Computed values

Na2HgSn in P63/mmc, #194
functional: r2SCAN meta-GGA
magnetic moment per atom: 0.0 Bohr magnetons per atom